Zr<sub>4</sub>GaGe<sub>7</sub> (I-4m2) by r²SCAN => electrons per atom (filled shells, Ge 4s) 1.3, band centre from the Fermi level (filled shells, Ge 4s) -8.90 eV, electrons per atom (filled shells, Ge 4p) 2.7, band centre from the Fermi level (filled shells, Ge 4p) -3.50 eV
RbTl2TmCl6 (R-3, rhombohedral) by HSE06 (remark: 4f levels left out) => calculated least direct gap 5.08 eV